First-principles data

We ran GFN1-xTB (tight binding) on rhombohedral GaIn5N6 (R3) and found that its G_VRH is 31.77 GPa, its E_VRH is 84.20 GPa, its C11 is 125.7 GPa, its C12 is 58.68 GPa, its C13 is 52.50 GPa and its C33 is 143.5 GPa.

We ran SevenNet-0 (machine-learned potential) on trigonal Hg6S5Se (P3m1) and found that its G_VRH is 11.68 GPa, its E_VRH is 32.31 GPa, its C11 is 63.09 GPa, its C12 is 41.32 GPa, its C13 is 34.40 GPa and its C33 is 70.24 GPa.